{"formula": "WC-type zirconium monotelluride", "case": "(10-11)-oriented surface", "xc": "r²SCAN", "surface energy [J/m2]": 1.10}